{"formula": "Cs2InSbBrCl5", "sg": "I4mm", "xc": "PET-OMat-S (machine-learned potential)", "formation enthalpy [eV atom⁻¹]": -1.5}
{"formula": "Mg3SSeTe", "sg": "P3m1", "xc": "DFT (PBEsol)", "formation enthalpy [eV atom⁻¹]": -1.1}
{"formula": "In4Ga4S3Se5", "sg": "P3m1", "xc": "r2SCAN+D3(BJ)", "remark": "doubtful: it includes the strain energy of another functional's geometry", "formation enthalpy [eV atom⁻¹]": -0.7}
{"formula": "Pb4CdS4Se", "sg": "Cm", "xc": "WC", "remark": "doubtful: it includes the strain energy of another functional's geometry", "formation enthalpy [eV atom⁻¹]": -0.5}
{"formula": "Zn7S2Se5", "sg": "R3m", "xc": "PBE+D3(BJ)", "remark": "doubtful: it includes the strain energy of another functional's geometry", "formation enthalpy [eV atom⁻¹]": -0.7}
{"formula": "CdSnSe2", "sg": "P4mm", "xc": "TPSS", "remark": "doubtful: it includes the strain energy of another functional's geometry", "formation enthalpy [eV atom⁻¹]": -0.3}
{"formula": "LiCdAsO4", "sg": "I-4", "xc": "DFT (PBE)", "formation enthalpy [eV atom⁻¹]": -1.5}
{"formula": "CuZr", "sg": "R-3m", "xc": "DFT (PBE)", "formation enthalpy [eV atom⁻¹]": 0.2}
{"formula": "CoNiIn", "sg": "P3m1", "xc": "DFT (PBE)", "formation enthalpy [eV atom⁻¹]": 0.2}
{"formula": "rock-salt PbTe", "sg": "Fm-3m", "xc": "PET-MAD-S 1.6 (machine-learned potential)", "formation enthalpy [eV atom⁻¹]": -0.5, "experimental value": "formation enthalpy -69.5 kJ/mol"}
{"formula": "Ga3P2As", "sg": "P3m1", "xc": "DFT (PBE)", "formation enthalpy [eV atom⁻¹]": -0.4}
{"formula": "WN (tungsten mononitride)", "sg": "P6_3mc", "xc": "r2SCAN meta-GGA", "remark": "doubtful: it includes the strain energy of another functional's geometry", "formation enthalpy [eV atom⁻¹]": -0.3, "experimental value": "WN (phase not stated): formation enthalpy -24 kJ/mol"}
{"formula": "Sn2Si4C3Ge3", "sg": "Cm", "xc": "DFT-LDA", "remark": "doubtful: it includes the strain energy of another functional's geometry", "formation enthalpy [eV atom⁻¹]": 0.4}
{"formula": "NbHf3Se2Te6", "sg": "P3m1", "xc": "PET-MAD-S 1.6 (machine-learned potential)", "remark": "doubtful: it includes the strain energy of another functional's geometry", "formation enthalpy [eV atom⁻¹]": -0.9}
{"formula": "NbMnN", "sg": "I4_1md", "xc": "WC", "remark": "doubtful: it includes the strain energy of another functional's geometry", "formation enthalpy [eV atom⁻¹]": -0.7}
{"formula": "Ti3PdSi4", "sg": "Pm", "xc": "MACE-MPA-0 (machine-learned potential)", "formation enthalpy [eV atom⁻¹]": -0.6}
{"formula": "CdPbSTe", "sg": "R3m", "xc": "DFT (PBEsol)", "formation enthalpy [eV atom⁻¹]": -0.4}
{"formula": "Ga4Al2N5P", "sg": "P3m1", "xc": "PET-OMAD-S (machine-learned potential)", "formation enthalpy [eV atom⁻¹]": -0.7}
{"formula": "ScY2AlO6", "sg": "R3", "xc": "DFT (PBEsol)", "formation enthalpy [eV atom⁻¹]": -3.4}
{"formula": "LiScN2Cl2", "sg": "P21/c", "xc": "PET-MAD-S 1.6 (machine-learned potential)", "formation enthalpy [eV atom⁻¹]": -1.3}
{"formula": "CaFeO2", "sg": "P4/mmm", "xc": "DFT (PBEsol)", "remark": "doubtful: it includes the strain energy of another functional's geometry", "formation enthalpy [eV atom⁻¹]": -2.1}
{"formula": "MnFePtNi9", "sg": "Amm2", "xc": "r2SCAN meta-GGA", "remark": "doubtful: it includes the strain energy of another functional's geometry", "formation enthalpy [eV atom⁻¹]": -0.1}
{"formula": "CuAuAg6In4", "sg": "Cm", "xc": "PET-OMat-S (machine-learned potential)", "formation enthalpy [eV atom⁻¹]": 0.0}
{"formula": "Pd2CoNiGe2Si2", "sg": "Pm", "xc": "MACE-MPA-0 (machine-learned potential)", "formation enthalpy [eV atom⁻¹]": -0.4}